First-principles data

According to RPBE ΔSCF on r2SCAN+rVV10 geometries, a Si atom (in C3H9Si; bonded to 3 C, and to 3 Ta of the surface) of reacted SiHMe3 (split into C3H9Si (on Ta) and H (on Ta)) on pristine Ta(110) (adsorbed at an areal density of 0.81/nm²) (remark: not checked against measurements; other products may be lower) has a core-level Si 2p3/2 binding-energy shift (relative to Si bonded to H and 3 C in gaseous SiHMe3, after adding the adsorbate-free surface's work function) of -1.41 eV.

According to DFT-r2SCAN, a pair made of a substitutional silicon impurity at the hafnium site and a substitutional carbon impurity at the oxygen site in ferroelectric orthorhombic HfO2 (charge +4, at a 4-fold site of O, C1 symmetry, local vibrational mode: the highest of 5, mainly a stretch of O-C) has a share of the mode's kinetic energy (on the defect's C) of 0.65, a share of the mode's kinetic energy (on an O 1.28 Å from the defect's C, the higher in share of 2 such) of 0.30, a share of the mode's kinetic energy (on an O 1.28 Å from the defect's C, the lower in share of 2 such) of 0.03 and a share of the mode's kinetic energy (on the defect's Si) of 0.02.

At the r2SCAN on HSE06 geometries level, B on Si's site next to Mg on Si's site in 4H-SiC (space group P63mc) (4H polytype, charge 0, spin 3/2, on the quasi-cubic site of Si and the quasi-cubic site of Si, about C1 symmetry, nucleus: Si with 4 C at 1.85 to 1.88 Å, 5.08 Å from the atom with the most spin) (remark: the ground state is unsure; the isotropic part lacks core polarization) shows an isotropic ²⁹Si hyperfine coupling a of 8.96 MHz and an axial ²⁹Si hyperfine coupling b (A∥ = a + 2b) of -0.39 MHz.

According to RPBE on rescaled r2SCAN geometries, a suspended 0.45 nm diameter [111]-oriented nanowire of OsAl (space group No. 221) (wire stoichiometry Al3Os3, 6 atoms in the 1D unit cell) (remark: this method missed its lab check on elements' work functions) has a work function of 4.35 eV.

According to ωB97M-V/SMD//B3LYP-D4, the aqueous cleavage of the Si-O bond of Si(NH2)(OH)2-OSiH3 (a cluster model of silicon oxynitride) by HO2⁻ (keeping its O-O bond) (3 further explicit waters, etchant at 1 mol/L, an alternative to the lowest path found, associative path) (remark: this method missed its lab check) has a Gibbs energy barrier at 25 °C (largest rise from the reactants or any minimum reached first) of 52.0 kJ/mol.

According to ωB97X-D3(BJ), the pre-reactive complex for gas-phase ligand exchange between RuF5 and Al(CH3)2Cl to form RuClF4 and Al(CH3)2F (2S + 1 = 4) has an entropy at 298 K and 1 bar relative to the separated reactants of -147.1 J/(mol K), a total Hirshfeld charge on the first reactant's atoms of -0.37 e and a net spin population on the first reactant's atoms of 2.01.

According to r2SCAN+rVV10//rev-vdW-DF2, the reaction Rh(acac)(cod)* + H* → Rh(cod)* + Hacac* on Rh(111) precovered with 5.1 H per nm² (1.57 nm² cell, Hacac: acetylacetone (enol), acac: acetylacetonate, cod: 1,5-cyclooctadiene) (remark: the same calculation in rev-vdW-DF2 missed its lab check on clean surfaces' barriers; a lower path, on which other bonds change too, may exist; the clean surface's value is doubtful; the slab's lower magnetic state isn't used; the clean surface's cell may differ in width) has an energy of the transition state less that on the clean surface, both relative to the gas of -0.22 eV.

At the ωB97M-V/SMD//B3LYP-D4 level, HF2⁻-induced splitting of Si(OH)3-Ge(GeH3)3 (SiGe model cluster) at its Si–Ge bond under aqueous conditions (explicit solvation by 3 further H2O, 1 mol dm⁻³ etchant, by an associative mechanism) (remark: this method missed its lab check; ωB97M-V's barriers for Ge and SiGe are far above those from measured etch rates) shows a Gibbs energy barrier at 25 °C (largest rise from the reactants or any minimum reached first) of 50.7 kJ/mol, a log10 of the Eyring rate per bond in s⁻¹ (25 °C, 1 mol/L of etchant) of 3.9 and a log10 of the second-order Eyring rate constant per bond in L mol⁻¹ s⁻¹ (25 °C, dilute limit) of 3.9.

According to DFT-PBEsol, the band of the Si-O stretch of O bonded to Hf and Si (mixed with the Hf-O stretch of O bonded to Hf and Si; one mode per cell) at the reacting site before the step O-HfI3* + H2O → O-HfI2(OH)* + HI (earlier: HfI4 binds at O-H and loses I as HI) on SiO2(101) (α-cristobalite, 4.9 single silanols/nm²) (A_cell = 1.6 nm²) has a mean length of the stretching bonds of 1.632 Å.

At the r2SCAN+rVV10 level, (Ga, P) co-doped rutile TiO2 with 1 Ga and 1 P on Ti sites in 16 formula units (most favorable arrangement found, P1 symmetry, no external stress) (remark: not checked against measurements; the rutile cell can't hold a distortion that may lower it) shows an effective coordination number of P of 4, a largest displacement of P from its ideal site of 0.62 Å, a mean bond length of Ga of 1.980 Å, a shortest bond of Ga of 1.933 Å, an effective coordination number of Ga of 5.8 and a largest displacement of Ga from its ideal site of 0.05 Å.

According to DFT-r2SCAN, ZrN (space group No. 225) (stretched equally in all directions within (111), thickness unconstrained) has a lowest phonon frequency (over a small supercell's wavevectors without the translations, negative if imaginary, at 10% biaxial strain) of 1.27 THz.

At the DFT-HSE06 level, Si on B's site next to interstitial H in BN (space group F-43m) (charge +1, spin 1/2, about C3v symmetry, nucleus: B with 4 N at 1.53 to 1.60 Å and 1 H at 1.60 Å, 1.6 Å from the atom with the most spin, mean of 3 alike) (remark: this charge is never the stable one; in a test radical the isotropic part was over 25% off the all-electron value) shows a principal ¹¹B hyperfine value (smallest in size) of 10.8 MHz, a principal ¹¹B hyperfine value (middle in size) of 11.0 MHz, a principal ¹¹B hyperfine value (largest in size) of 16.0 MHz and a core-polarization part of the isotropic ¹¹B hyperfine coupling of 2.28 MHz.

At the DFT-r2SCAN level, an O atom (bonded to 1 Ga and 2 Zn; 2.89 Å from the defect) at an O vacancy holding two H (charge 0; as two H on metals; the missing O was bonded to 3 Ga; nearest metals Ga at 2.1 Å, Ga at 2.3 Å, Ga at 2.9 Å, Zn at 3.0 Å and Ga at 3.2 Å) in amorphous 1:4:1 indium-gallium-zinc oxide (remark: not checked against measurements; a learned potential made the glass; includes a lasting rearrangement of the glass; with the core hole its sign may differ) shows an initial-state O 1s binding-energy shift (relative to its element's mean in the defect-free film) of 0.02 eV and an initial-state O 1s binding-energy shift (relative to the same atom without the defect) of 0.33 eV.

At the DFT-PBEsol level, the band of the symmetric Co-C stretch of CH bonded to two C and Co (one mode per cell) at the reacting site after the step CoCp(CO)2 → Co(C5H5)(CO)* + CO* on bare Ir(111) surface (A_cell = 1.0 nm²) (remark: such values missed their lab check in r2SCAN+rVV10; the product may have lower forms) shows a harmonic wavenumber of 440 cm-1.

At the ωB97M(2) with measured sublimation enthalpies level, the reaction Mo(acac)3(g) + SiH4(g) → Mo(s) + SiH3OC(CH3)(CHC(CH3)(O))(g) + 8/5 CH2CCHCCH(g) + 2 CO2(g) + 43/10 H2(g) (acac: acetylacetonate) (remark: the same calculation in ωB97M-V missed its lab check) shows a reaction enthalpy at 298 K of 7.51 eV.

According to RPBE+D4, diffusion of oxygen in bulk copper (remark: the same calculation in r2SCAN missed its lab check) has a migration barrier of the interstitial O of 0.58 eV.

According to DFT (LDA), polar orthorhombic ZrO2 with Ce substituting for 12.5% of the cations (film constrained in plane to the (001) net of the polar phase, biaxially strained by 0%, own lowest-energy orientation, alloy modeled by one Zr28Ce4O64 SQS) (remark: not checked against measurements) has an energy relative to the polar Pca21 film of 0.0 meV per formula unit.

At the optB88-vdW//rev-vdW-DF2 level, CH2C(O)CHCO(ads) on Pt(111) (remark: the same calculation in rev-vdW-DF2 missed its lab check) shows a formation energy (against CH4(g), H2O(g) and H2(g)) of 4.66 eV.

At the PBEsol ΔSCF on r2SCAN+rVV10 geometries level, a surface In atom (bonded to 5 O, and to O of the adsorbate; 1.4 Å below the adsorbate-free surface's top heavy atom; one of 2 alike) beside the adsorbed product of the step OH* + CF3COOH → O2CCF3* + H2O on hydroxylated bixbyite In2O3(111) surface with 3.4 bridging OH groups per nm² (adsorbed at an areal density of 0.56/nm²) (remark: its lab check passed, but had no case like this; the product may have lower forms) shows a core-level In 3d5/2 binding-energy shift (relative to the substrate's own line) of 0.20 eV.

At the LC-ωPBE-D3(BJ)/SMD//B3LYP-D4 level, water attack on cluster-modeled SiGe (SiH2(GeH3)-GeH3) with Si-Ge bond rupture in aqueous solution (no further explicit waters, etchant at 1 mol/L, direct path with no adduct) (remark: this method missed its lab check; ωB97M-V's barriers for Ge and SiGe are far above those from measured etch rates) shows a Gibbs energy barrier at 25 °C (largest rise from the reactants or any minimum reached first) of 180.4 kJ/mol and a log10 of the Eyring rate per bond in s⁻¹ (25 °C, in pure water) of -18.8.

According to PBEsol + Kubo-Greenwood, W60Si15N25 with an amorphous structure (melt-quenched, static structure) (remark: the same calculation in r2SCAN missed its lab check on glasses; quenched so fast that a real film may be bonded otherwise; a learned potential made the glass) has a residual resistivity of 183 μΩ cm.

At the rev-vdW-DF2 level, O at a subsurface interstitial site of the Ni-terminated δ-phase Ni2Si(100) surface (a, b, c labelled so that b < a < c, 1.9 O atoms per square nanometre, most stable site 2.15 to 4.3 Å beneath the surface) (remark: this method missed its lab check on pure metals) shows an energy relative to O on the surface of 2.58 eV.

According to optB88-vdW//rev-vdW-DF2, AlCl3F(ads) → AlCl3(ads) + F(ads) on Al-terminated D023-ZrAl3(110) (remark: this method puts whole depositions too far uphill) has a reaction energy (each species adsorbed separately) of -0.17 eV.

At the harmonic transition-state theory on rev-vdW-DF2 level, cyclo[CH(SiCl3)CHCHCHCH]* → cyclo[CH(SiCl2)CHCHCHCH]* + Cl* on the Si-terminated ZrSi2(021) surface (axes c < a < b) (remark: this method missed its lab check on barriers; DFT didn't follow the whole path) shows a log10 of the forward rate constant in s⁻¹ (200 °C) of 0.0, a log10 of the forward rate constant in s⁻¹ (300 °C) of 2.1, a log10 of the forward rate constant in s⁻¹ (400 °C) of 3.6, a log10 of the backward rate constant in s⁻¹ (300 °C, per site at unit coverages) of -5.3 and a log10 of the reaction probability per collision from the gas (300 °C) of -4.3.